* (11$\bar{2}$0)-oriented wurtzite AlAs surface, 8.0-Å-thick slab: RPBE+D3 ionization energy 5.45 eV; vs experiment: AlAs (F-43m): ionisation energy = 6 eV